Computed values

Task: estimate the r2SCAN+rVV10 result for a free-standing (111) slab of monoclinic (P21/c) Hf0.5Zr0.5O2 with 5 cation layers (Hf and Zr alternating plane by plane, 1 surface O swapped for 2 Cl apiece on each side of a cell of area 49 Å²) (remark: not checked against measurements).
Answer: average nearest-neighbour bond length in cation plane 1 counted inwards from the surface (mean of upper and lower faces) 2.169 angstrom, average nearest-neighbour bond length in cation plane 2 counted inwards from the surface (mean of upper and lower faces) 2.135 angstrom and average nearest-neighbour bond length in cation plane 3 counted inwards from the surface (mean of upper and lower faces) 2.134 angstrom

Q: What does ωB97X-D3(BJ) give for gaseous Zn(OEt)2⁻ (doublet, anion of: diethoxozinc)?
A: The shortest Zn–O bond length (central atom to ligand) is 1.907 angstrom, the max. central atom-ligand distance d(Zn-O) is 1.916 angstrom and the bond angle ∠(O–Zn–O) is 114 deg.